Computed values

compound	symmetry	system	method	remark	result
rutile hafnium dioxide	P4$_2$/mnm	Hf interstitial	DFT-HSE06	further charges may be stable	trap level E$_t$ − E$_v$ (3+/4+) 3.89 eV; trap depth E$_c$ − E$_t$ (3+/4+) 1.75 eV; trap level E$_t$ − E$_v$ (2+/3+) 4.00 eV; trap depth E$_c$ − E$_t$ (2+/3+) 1.64 eV; trap level E$_t$ − E$_v$ (1+/2+) 4.74 eV; trap depth E$_c$ − E$_t$ (1+/2+) 0.90 eV
(0 1 0)-oriented La$_3$SnN$_2$ surface	Pmmn	N-terminated, with La beneath	r2SCAN+rVV10	-	workfunction 2.86 eV